Calculated properties

r2SCAN+rVV10 gives an O atom (in O4Ru; bonded to Ru, and to Si of the surface; O-Ru 2.01 Å, O-surface Si 1.63 Å; one of 2 alike) of reacted RuO4 (inserted into a surface Si-Si bond) on p(2×2) asymmetric-dimer reconstruction of clean Si(100) (coverage 0.85 per nm²) (remark: other products may be lower) a z − z(top heavy atom of the adsorbate-free surface) of 1.2 Å.